First-principles data

## polar o-phase (Pca21) ZrO2 containing uncompensated O vacancies at a site concentration of 3.12%, (001) film, 0% biaxial strain, Zr32O62 supercell, uniform switching with polar and spacer layers exchanging roles
LDA results
remark: not checked against measurements
polarisation switching barrier: 45.4 meV per formula unit
ΔE between final and initial polarization states, E_final − E_initial, with dopants kept on their original sites: 11.4 meV per formula unit
P_s along c (ΔP/2): 57.9 μC/cm2

## dissociation of adsorbed MoCl5 into adsorbed MoCl4 and Cl on Si-precovered Mo(321) (5.4 Si atoms per nm²), supercell area of 1.11 nm²
harmonic transition-state theory on RPBE//rev-vdW-DF2 results
remark: an adsorbed state may be short-lived; it may split as it lands; may be too fast, as any rise to the separated fragments isn't counted
log10 of the forward rate constant in s⁻¹ at 200 °C: 11.7
log10 of the forward rate constant in s⁻¹ at 300 °C: 11.8
log10 of the forward rate constant in s⁻¹ at 400 °C: 11.9

## RuAl(110)/Pca2_1-Hf0.5Zr0.5O2(001)/RuAl(110) heterostructure under short-circuit boundary conditions, 8 cation planes thick, ordered alloy, CsCl-type RuAl strained to fit the film, abrupt single-domain model, polarization counted from cubic fluorite, with 1/2 O added and 1/2 H added for each outermost cation at its top interface, polarized toward the top interface, at the interface that the polarization points toward
r²SCAN+rVV10 results
remark: not checked against measurements
film–electrode spacing, measured from the outermost cations to the first electrode plane: 2.67 Å
vertical buckling in the electrode's terminating layer at the interface: 0.31 Å
σ_Bader (electrode half next to the interface): 5.43 e/nm²
mean H Bader charge (outermost H sites of the film): -0.43 e
mean O Bader charge (outermost O sites of the film): -1.35 e
max. height of film H above the film's terminating cation layer: 1.33 Å

## magnesium aluminate spinel, substitutional Cd impurity at the Al site, under the most favourable growth conditions for the dopant, Δμ_Cd = -1.42 eV and Δμ_Al = -6.77 eV relative to the elemental phases
r²SCAN with HSE06 band edges + a polaron self-interaction correction results
remark: not converged with the cell's size; not checked against measurements
E_f(q = 0, E_F = E_VBM): 2.35 eV